DFT results

InAlP2 in the P-4m2 structure with 12.5% Zn occupancy of the In sublattice (1.4×10²¹ cm⁻³), ordered alloy, periodic dopants in charge state q = 0, undoped lattice parameters from r2SCAN, w/o SOC | HSE06 on r²SCAN geometries (remark: this method missed its lab check) | rigid-band optical effective mass of the undoped host along the c axis at the same hole density: 0.690 m_e | optical (conductivity) effective mass of holes normal to the c axis (undoped host, RBA, same carrier density): 0.656 m_e
Al3Sc (scandium trialuminide) (space group Pm-3m), L1_2 structure, at 2 GPa hydrostatic tension, uniaxial tension along [100], other stresses relaxed, stress and strain measured from the hydrostatically stretched state | RPBE (remark: past the first instability in r2SCAN) | true stress σ at a tensile strain of 12.5%: 11.0 GPa | true stress σ at a tensile strain of 15%: 11.7 GPa | true stress σ at a tensile strain of 17.5%: 12.3 GPa | true stress σ at a tensile strain of 20%: 13.1 GPa | true stress σ at a tensile strain of 22.5%: 13.7 GPa | true stress σ at a tensile strain of 25%: 14.1 GPa
gas-phase dissociation WO2(OtBu)2⁺ → WO2(OtBu) + OtBu⁺ (rearranged) | ωB97M-V//ωB97X-D3(BJ) (remark: not checked against measurements) | E_diss at 0 K: 1.00 eV
amorphous CaMgSi2O6, reaction Si-O + NH3 → Si-NH2 + H-O of one molecule with one Si-O bond, at one 1.68 Å bond picked as typical, with the attacked Si bonded to 4 O, and the leaving O to 2 Si and 1 Mg at angles of 96° and 126° to the bond | r²SCAN+rVV10 (remark: this method missed its lab check on reaction energies; a learned potential made the glass; other bonds change too; the search is unsure in glasses with a metal; includes a lasting rearrangement of the glass) | product-state energy with the free molecule plus empty glass as the zero of energy (negative = more stable): 1.13 eV
aqueous-phase reaction of GeH3-OH with water that breaks the Ge–O bond, pure water, 3 explicit water molecules added, via the associative pathway | ωB97M-V/SMD//B3LYP-D4 (remark: this method missed its lab check) | Gibbs free energy barrier at 25 °C (largest rise from the reactants or any preceding minimum): 99.7 kJ mol⁻¹ | log10(k_Eyring/s⁻¹) per bond at 25 °C in pure water: -4.7
clean monoclinic ZrO2(-111) surface, Ti atom (in I3Ti; bonded to 3 I, and to 2 O of the surface) of reacted TiI4 (split into I3Ti (on O and Zr) and I (on Zr)), θ = 0.75 nm⁻² | HSE06 ΔSCF on r²SCAN+rVV10 geometries (remark: its lab check passed, but had no case like this; its calibration, in a metal, may not carry over; other products may be lower; less sure, as electrons probably drifted into a level that the hole pulls down; less sure for a transition metal in a compound) | Ti 2p3/2 BE (vs. E_vac of the adsorbate-free surface, one-point calibration to experiment): 462.21 eV
first transition state in the aqueous cleavage of the Si-O bond of Si(OH)3-OPO(OH)2 (a cluster model of phosphosilicate glass) by H2F3⁻, 3 further explicit waters, etchant at 1 mol/L, associative path; at this point: Si-F forms and 4 H transfers | B3LYP-D4/C-PCM | distance between the central Si and the leaving O: 1.668 angstrom | absolute value of the imaginary frequency: 198 cm⁻¹ | length of the partially formed Si-F bond: 2.141 angstrom | angle between the incoming and leaving groups at the reaction center: 84 degrees
4H-carborundum (space group P6_3mc), complex formed by chlorine incorporated on the carbon sublattice and boron incorporated on the silicon sublattice (ClC–BSi), 4H polytype, charge -1, C1 symmetry, atom: the defect's B, with 3 C as neighbours | RPBE at r²SCAN's lattice | highest local vibrational mode (LVM) frequency with only this atom allowed to move: 748 cm⁻¹
In solute at the Σ5(310)[001] STGB in fcc Rh, A = 0.91 nm² per solute | DFT (r2SCAN) (remark: not checked against measurements) | solute segregation energy at the fracture surface, lowest-energy site of both surfaces, relative to a substitutional site in bulk Rh (negative means attraction to the surface): -1.71 eV
NH4⁺-assisted cleavage by F⁻ of the Si–O bond in a Si(OSiH3)2(OH)-OH cluster representing SiO2 in water, associative route in 1 M pre-associated etchant with 3 extra explicit solvent waters | B3LYP-D4/C-PCM (remark: this method missed its lab check) | Gibbs free energy rise ΔG (25 °C, between the two barrier-defining points of ωB97M-V): 74.0 kJ mol⁻¹
amorphous In-Ga-Zn oxide (In:Ga:Zn = 2:3:1), O atom (bonded to 3 Ga at 1.83 to 1.94 Å), defect-free, quenched sample 4 | r²SCAN with semicore states (remark: such values missed their lab check; a learned potential made the glass) | ¹⁷O quadrupolar coupling constant C_Q: 5.67 MHz
H-terminated In0.25Ga0.75N(0001), reaction H* + H* → H2(g) (recombinative desorption) at two neighbouring top atoms (Ga-H and Ga-H), H adatoms at 0.75 per surface atom, 1.11 nm² cell | transition-state theory on HSE06-D3(BJ)//r²SCAN+rVV10 (remark: r2SCAN+rVV10 missed its lab check on barriers; one random arrangement of the alloy) | log10 of k in 1/s for the activated step at a temperature of 700 °C: 1.5 | log10 of k in 1/s for the activated step at a temperature of 900 °C: 3.8 | log10 of k in 1/s for the activated step at a temperature of 1100 °C: 5.4
diamond-cubic Ge (space group Fd-3m), Ir on Ge's site, neutral, 1 unpaired electron | DFT (r2SCAN) | on-site force constant of Ir along the softest direction: 16.8 eV/Å² | intermediate principal value of the onsite force-constant tensor Φii of the iridium atom: 16.8 eV/Å² | on-site force constant of Ir along the stiffest direction: 18.4 eV/Å²
zinc-blende ZnS (space group F-43m), Ag on Zn's site next to a vacancy of S, charge -1, atom: Zn with 3 S at 2.40 Å and 1 Ag at 2.66 Å, 2.0 Å from the defect | HSE06 ΔSCF on r²SCAN geometries (remark: such values missed their lab check, which had only other elements) | Zn 2p core-level shift relative to the perfect crystal: -0.30 eV
a-SiO2 with F at an areal density of 4.1 × 10¹⁴ cm⁻², etch step (*O)SiF3 + FNO(g) → *ONO + SiF4(g) (FNO breaking the last Si-O back bond; once the site has reacted with 2 HF), scission of the 1.60 Å bond at the Si with starting bonds Si-F 1.56, 1.57, 1.57 Å and Si-O 1.60 Å, in-plane cell area 1.45 nm² | transition-state theory on HSE06-D3(BJ)//r²SCAN+rVV10 with a ωB97M-V cluster correction (remark: r2SCAN+rVV10 missed its lab check on barriers; a lower path may exist; one patch of a glass that a learned potential made; one site of one small amorphous model; the products lie above the transition state; the surface is metastable, as it has a lower form) | log10 reaction rate (s⁻¹ per free site, from gas, 1 Torr, 25 °C): -6.4 | log10 reaction rate (s⁻¹ per free site, from gas, 1 Torr, 250 °C): -3.6 | log10 reaction rate (s⁻¹ per free site, from gas, 1 Torr, 600 °C): -1.8 | log10 of the rate constant in s⁻¹ for reaction from the adsorbed state at 25 °C: -0.9 | log10 of the rate constant in s⁻¹ for reaction from the adsorbed state at 250 °C: 3.9 | log10 of the rate constant in s⁻¹ for reaction from the adsorbed state at 600 °C: 6.5
cluster of 4 Sb atoms on pristine, unpassivated wurtzite ZnO(10-10), without surface reaction | r²SCAN+rVV10 (remark: this method missed its lab check; the flat form isn't level) | heaped or upright minus flat-lying energy difference: 0.36 eV
NiSi (nickel monosilicide) (space group Pnma), suspended (010)-oriented film, 1.17 nm in thickness,, 7 atomic layers thick, top surface covered by an ordered chlorine overlayer at 3.5 atoms nm⁻², T = 300 K, current ∥ [100] | RPBE on rescaled r²SCAN geometries (remark: not checked against measurements) | ballistic Landauer conductance per unit width at μ − EF = -0.2 eV: 7.07 G₀/nm | ballistic Landauer conductance per unit width at μ − EF = -0.1 eV: 7.44 G₀/nm | ballistic Landauer conductance per unit width at μ − EF = +0.1 eV: 8.72 G₀/nm | ballistic Landauer conductance per unit width at μ − EF = +0.2 eV: 8.29 G₀/nm
amorphous 2:1:1 indium-gallium-zinc oxide, Zn atom (bonded to 4 O; 3.28 Å from the defect) at interstitial H (charge -1; as H on metal; nearest metals In at 1.8 Å, Ga at 1.9 Å, Ga at 2.7 Å, Ga at 3.2 Å and In at 3.2 Å) | HSE06 on r²SCAN geometries (remark: such values missed their lab check; a learned potential made the glass; the structure isn't a minimum in HSE06; usually not the lowest form at this charge; includes a lasting rearrangement of the glass) | ⁶⁷Zn quadrupolar coupling constant C_Q: 29.6 MHz
the reaction Ir(CH2CHCHCH2)(Cp)* + O* → Ir(cyclo[CCHCHCHCH])(CH2CHCHCH2)* + OH* on Ir(100) | r²SCAN+rVV10//rev-vdW-DF2 (remark: the same calculation in rev-vdW-DF2 missed its lab check) | transition-state energy relative to the separately adsorbed reactants: 0.14 eV
bare Cu(110), ordered monolayer of the amine C18H39N (R-NH2 → RNH2*, R = octadecyl), 3.72 molecules per nm², 1 per cell | optB88-vdW on rev-vdW-DF2 geometries (remark: not checked against measurements; noisy by about 0.05 eV) | work function Φ of the uncoated substrate: 4.76 eV
reaction CoCp(CO)2* → Co(cyclo[CCHCHCHCH])(CO)2* + H* on Co/Si-terminated CoSi(100) precovered with 2.6 N(CH3)2 per nm², A = 1.56 nm² | rev-vdW-DF2 | length of the breaking C-H bond in the transition state: 1.40 angstrom | magnitude of the TS imaginary frequency with the slab atoms held fixed: 340 cm⁻¹ | Bader charge on the adsorbate in the transition state (net): -0.66 e | zero-point energy correction to the forward activation energy: -0.14 eV
anatase TiO2 (I41/amd) with Zr on 6.25% of the Ti sites (1.8×10²¹ cm⁻³), periodic array of neutral dopants, at the undoped r2SCAN lattice, no spin-orbit coupling | HSE06 on r²SCAN geometries (remark: this method missed its lab check) | calculated Δ(EC − EV) on doping for the host-like band edges: 0.058 eV
AlClI2* → AlClI* + I* on the Al-terminated NiAl(100) surface | RPBE//rev-vdW-DF2 (remark: this method puts whole depositions too far uphill) | reaction energy E_rxn, non-interacting separate adsorbates: -0.24 eV
bare Co(0001), Cl atom (in Cl3OW; bonded to W) of reacted WOCl4 (split into Cl3OW (on Co) and Cl (on Co)), coverage 1.19 per nm² | RPBE ΔSCF on r²SCAN+rVV10 geometries (remark: not checked against measurements; other products may be lower) | BE(Cl 2p3/2) + Φ(adsorbate-free surface) − BE(Cl 2p3/2, Cl bonded to W in WOCl4 gas): -2.78 eV